Calculated properties

According to rMS-RPBEl, tetragonal La₃Al₂ in P4/mbm has a ΔHf of -0.27 eV/atom.

According to r2SCAN+rVV10, La4Fe4Si5Ge3 in Cm (remark: doubtful: it includes the strain energy of another functional's geometry) has a ΔHf of -0.55 eV/atom.

According to PBEsol, monoclinic ordered RbInSe₀.₅S₁.₅ in Pm has a ΔHf of -0.88 eV/atom.

At the PET-OMat-S (machine-learned potential) level, tetragonal CaRhGa₃ in I4mm shows a ΔHf of -0.52 eV/atom.

According to LDA, monoclinic MgInSiN₃ in Cc has a ΔHf of -1.21 eV/atom.

According to HSE06, orthorhombic CsHg₂GaTe₄ in I222 has a ΔHf of -0.55 eV/atom.

According to r2SCAN, monoclinic Mg₃CoF₈ in C2/m has a ΔHf of -3.48 eV/atom.

According to r2SCAN, trigonal Pd₂Cu₇ in P3̄1m has a ΔHf of -0.05 eV/atom.

According to HSE06, orthorhombic Cu₂SiS₃ in Fdd2 has a ΔHf of -0.58 eV/atom.

According to PBEsol, tetragonal RhNi₂Al₃ in P4/mmm has a ΔHf of -0.80 eV/atom.

At the PBEsol level, rhombohedral CaZn in R3̄m shows a ΔHf of -0.18 eV/atom.

At the r2SCAN+SOC level, monoclinic Sr₂MgPt₂Sn₃ in Cm (remark: doubtful: it includes the strain energy of another functional's geometry) shows a ΔHf of -0.79 eV/atom.

At the r2SCAN level, orthorhombic CaYIr₂Ga in Imm2 shows a ΔHf of -0.79 eV/atom.

According to HSE06, orthorhombic YScInN₃ in Pmmn has a ΔHf of -1.17 eV/atom.

At the r2SCAN+D3(BJ)-ATM level, benitoite-type BaSi₄O₉ shows a ΔHf of -3.13 eV/atom.

According to PET-OMat-S+D3(BJ) (machine-learned potential), rhombohedral Na₂TeI₆ in R3̄ has a ΔHf of -0.96 eV/atom.

According to HSE06, Ba8ZnGa2 in C2/m (remark: doubtful: it includes the strain energy of another functional's geometry) has a ΔHf of -0.13 eV/atom.

According to PBEsol, monoclinic Ti₄NbMoSi₂ in Pm has a ΔHf of -0.50 eV/atom.

At the PET-MAD-S 1.6 (machine-learned potential) level, tetragonal Sn₅CGe₄ in I4̄ shows a ΔHf of 0.23 eV/atom.

At the MACE-MPA-0+D3(BJ) (machine-learned potential) level, triclinic In₂Ga₂B₄AsP₇ in P1 shows a ΔHf of -0.08 eV/atom.

At the BEEF-vdW level, tetragonal FeRuCo₄Ga₈ in P4/mmm (remark: doubtful: it includes the strain energy of another functional's geometry) shows a ΔHf of -0.20 eV/atom.

At the rev-vdW-DF2 level, cubic PuRh₃ in Pm3̄m (remark: doubtful: it includes the strain energy of another functional's geometry) shows a ΔHf of -0.25 eV/atom. Experimentally, it has a formation enthalpy of -198 kJ/mol, or -0.513 eV/atom (298 K, Knudsen effusion mass spectrometry).

According to r2SCAN, Cr2Ta2C3 in C2/m has a ΔHf of -0.39 eV/atom.

At the PET-OMAD-S (machine-learned potential) level, monoclinic YAu₆Al in C2/m shows a ΔHf of -0.46 eV/atom.